{"compound": "CaScPt2Al", "space_group": "I-4m2", "system": "neutral Ca-on-Sc antisite, relative to the pure elements, supercell of 45 atoms", "method": "r2SCAN+SOC", "remark": "doubtful: it includes the strain energy of another functional's geometry", "energy of formation [eV]": 1.4}
{"compound": "BaLaSi2", "space_group": "P21/m", "system": "Hf incorporated on the Ba sublattice, substituted fraction x = 1/8", "method": "LDA", "D(E) averaged from about 0.4 eV below to about 0.4 eV above EF [states/eV per atom]": 0.697}
{"compound": "BaAgSF", "space_group": "P4/nmm", "system": "(100) facet, film thickness 12.6 Å", "method": "HSE06", "average nearest-neighbour interatomic distance [Å]": 2.569, "extent of the slab's atomic coordinates along the surface normal [Å]": 10.90, "minimum interatomic distance [Å]": 2.440}
{"compound": "SrCuInSeS2", "space_group": "Cmc21", "method": "PET-OMat-S (machine-learned potential)", "mean atomic volume [Å³ per atom]": 22}
{"compound": "RuAsS", "space_group": "P21", "method": "HSE06", "calculated energy band gap [eV]": 1.9, "expt.": "RuAsS (arsenopyrite type, P21/c): optical gap 1.2 eV (298 K, approximate, diffuse reflectance)"}
{"compound": "Ca3LaSn12", "space_group": "P4/mmm", "system": "neutral La-on-Ca antisite (site 1 of 2), 32-atom supercell", "method": "r2SCAN", "average outward relaxation of the first-neighbor shell around the defect [Å]": 0.036, "largest host-atom relaxation distance [Å]": 0.055}
{"compound": "K2SnBr4", "space_group": "C2/m", "system": "(100) facet, film thickness 18.6 Å", "method": "HSE06", "average nearest-neighbour interatomic distance [Å]": 3.074, "extent of the slab's atomic coordinates along the surface normal [Å]": 16.66, "minimum interatomic distance [Å]": 2.916}
{"compound": "HfTeSe4", "space_group": "P2/m", "system": "free-standing 2D crystal, 1 layer thick", "method": "rVV10", "electron affinity [eV]": 4.8}
{"compound": "TiNb5Ta2C6", "space_group": "Amm2", "method": "PET-OMAD-S (machine-learned potential)", "polycrystalline shear wave velocity [km/s]": 3.675, "Debye temperature (elastic) [K]": 530.5}
{"compound": "GeAs2Te4", "space_group": "R-3m", "system": "free-standing 2D crystal, 1 layer thick", "method": "HISS", "calculated energy band gap [eV]": 0.9}
{"compound": "AuCuGa2O4", "space_group": "P-6m2", "system": "Ni incorporated on the Cu sublattice, substituted fraction x = 1/4", "method": "HSE06", "calculated largest energy gap near the Fermi level [eV]": 1.410, "calculated ε(lowest unoccupied) − ε(highest occupied) [eV]": 1.410, "net spin magnetization integrated over the cell [μB]": 1, "highest spin moment of any atom [μB]": 0.742}
{"compound": "RbMnVBr6", "space_group": "P312", "system": "neutral native vanadium interstitial, relative to the pure elements, supercell of 27 atoms", "method": "LDA", "remark": "doubtful: it includes the strain energy of another functional's geometry", "energy of formation [eV]": -0.2}
{"compound": "KIBr6", "space_group": "C2/m", "system": "neutral Br-on-I antisite, relative to the pure elements, supercell of 40 atoms", "method": "HSE06", "energy of formation [eV]": 0.4}
{"compound": "AuAg", "space_group": "P-6m2", "system": "(11-20) facet, film thickness 7.1 Å", "method": "PBEsol", "electron work function [eV]": 4.8}
{"compound": "Cu2ZnSnS4", "space_group": "I-42m", "system": "Lu substituting for Sn, 1 in 4", "method": "PBEsol", "lattice parameter a [Å]": 5.389, "lattice parameter c [Å]": 10.77, "average nearest-neighbor distance at the 4-coordinate dopant site [Å]": 2.518, "change in cell volume per atom [%]": 0.588}
{"compound": "La3AlO", "space_group": "Cmcm", "method": "r2SCAN", "lattice parameter a [Å]": 3.881, "b [Å]": 13.05, "lattice parameter c [Å]": 10.22}
{"compound": "ordered WSSe0.5Te0.5", "space_group": "Cm", "system": "free-standing 2D crystal, 1 layer thick", "method": "rev-vdW-DF2", "remark": "doubtful", "electron affinity [eV]": 4.2}
{"compound": "Ni9Sn2Sb", "space_group": "P4/mmm", "system": "Au incorporated on the Ni sublattice (site 4 of 4), substituted fraction x = 1/36", "method": "r2SCAN", "ΔE_sub [eV]": 0.9}
{"compound": "Fe3PtNi2", "space_group": "Cmmm", "system": "(100) facet, film thickness 3.6 Å", "method": "PBEsol", "E_surf [J m⁻²]": 2.6}
{"compound": "Sc6SbAs3S2", "space_group": "P-1", "system": "Ga incorporated on the Sc sublattice (next to 3 As, 2 S and 1 Sb), substituted fraction x = 1/18", "method": "r2SCAN", "ΔE_sub [eV]": 3.2}
{"compound": "MgCu4P2", "space_group": "P42/mnm", "system": "(001) surface, 9.3 Å film", "method": "r2SCAN", "average nearest-neighbour interatomic distance [Å]": 2.311, "extent of the slab's atomic coordinates along the surface normal [Å]": 7.904, "minimum interatomic distance [Å]": 2.224}
{"compound": "InSnSb", "space_group": "P3m1", "system": "(11-20) facet, film thickness 8.6 Å", "method": "r2SCAN+SOC", "remark": "doubtful", "D(E) averaged from about 0.2 eV below to about 0.2 eV above EF [states/eV per atom]": 0.284}
{"compound": "CaSb", "space_group": "P63/mmc", "system": "(10-10) facet, film thickness 16.4 Å", "method": "LDA", "remark": "doubtful: the cells may differ in a second way, such as a distortion that only some of them made, so their differences needn't come from the stated change", "E_surf [J m⁻²]": 0.6}
{"compound": "IrGe4", "space_group": "Ccce", "method": "PET-MAD-S 1.6 (machine-learned potential)", "remark": "doubtful: it relaxed to a cell whose proportions differ from the given one's by over 8%", "formation energy per atom [eV/atom]": -0.1}